DFT results

compound, symmetry, method, formation energy [eV atom⁻¹]
Hg(IO3)2, P21, r2SCAN+rVV10, -0.40